Calculated properties

crystal  system  method  remark  result
VCoSi/ZnO(10-10) Schottky junction  -  r2SCAN with HSE06 band edges  this method failed its lab check  electron barrier -0.17 eV; hole barrier 2.67 eV
amorphous In0.6Hf0.4O1.7 on GaN  -  r2SCAN with hybrid band edges  a learned potential made the glass; this method failed a lab check: barrier for electrons  electron barrier -0.497 eV
GdSi/Si(001) Schottky junction, with S segregation  -  r2SCAN with HSE06 band edges  this method failed its lab check; 4f levels left out  electron barrier 0.31 eV; hole barrier 0.81 eV
Ti(10-10) (P6₃/mmc)/SrN₆(001) (Fddd)  -  r2SCAN+rVV10 with HSE06 band edges  this method failed a lab check: a barrier's change between two metals on one substrate  electron barrier 0.94 eV; hole barrier 3.98 eV
TiN(001) in contact with Si₂N₂O(110) (sinoite type)  -  r2SCAN+rVV10 with HSE06 band edges  -  electron barrier 3.96 eV
OsB₂/Ge(110) Schottky junction  -  r2SCAN with HSE06 band edges  this method failed its lab check  electron barrier 0.55 eV; hole barrier 0.10 eV
F_O substitutional defect at the interface between Pt(110) and β-Ga₂O₃(100)  impurity sheet density 1.89×10¹⁴ cm⁻²  DFT-r2SCAN  a lone dopant may differ; an idealized interface; this method failed its lab check on Si and Ge  electron barrier 0.35 eV; hole barrier 2.67 eV
Sb(0001) in contact with MgO(110) (rock salt type)  -  r2SCAN+rVV10 with HSE06 band edges  -  electron barrier 4.00 eV
NbN(10-10) (P-6m2)/GeO₂(100) (P4₂/mnm)  -  r2SCAN+rVV10 with HSE06 band edges  this method failed a lab check: a barrier's change between two metals on one substrate  electron barrier 1.00 eV; hole barrier 2.75 eV
NiAl(110) (Pm-3m)/NiFe₂O₄(100) (Imma) [spinel (110)]  -  r2SCAN+rVV10 with HSE06 band edges  this method failed a lab check: a barrier's change between two metals on one substrate  electron barrier 1.04 eV; hole barrier 1.48 eV
HfSi(110) (Pnma)/Ba₂ZrO₄(001) (I4/mmm)  -  r2SCAN+rVV10 with HSE06 band edges  this method failed a lab check: a barrier's change between two metals on one substrate  electron barrier 0.81 eV; hole barrier 3.80 eV
La₂Ni₃/ZnO(0001) Schottky junction  -  r2SCAN with HSE06 band edges  this method failed its lab check  electron barrier -0.46 eV; hole barrier 2.96 eV